Calculated properties

Q: What does r2SCAN ΔSCF on r2SCAN+rVV10 geometries give for a surface Hf atom (bonded to 6 O, and to Cl of the adsorbate; 1.1 Å below the adsorbate-free surface's top heavy atom; one of 2 alike) beside intact adsorbed AlCl3 on clean m-HfO2(-111) (adsorbate coverage of 0.76 per nm²) (remark: its lab check passed, but had no case like this; less sure for a transition metal in a compound)?
A: The ΔE_B(Hf 4f7/2) relative to the substrate line is 0.20 eV, the ΔBE_initial(Hf 4f7/2) vs. substrate peak is 0.15 eV and the final-state relaxation term in BE(Hf 4f7/2) − BE(substrate Hf 4f7/2) is 0.05 eV.